{"compound": "SbTaBi2Cl2", "space_group": "P-6m2", "method": "PBE+D3(BJ)", "cell volume per atom [Å3/atom]": 24}
{"compound": "NiMoWTi", "space_group": "F-43m, no. 216", "method": "GGA-PBE", "cell volume per atom [Å3/atom]": 15}
{"compound": "ZnPb2N2", "space_group": "I4/mmm, no. 139", "method": "GGA-PBE", "cell volume per atom [Å3/atom]": 19}
{"compound": "Ti2SrPbO6", "space_group": "P4mm, no. 99", "system": "under uniaxial strain of -3% in the [110] direction", "method": "GGA-PBE", "cell volume per atom [Å3/atom]": 13}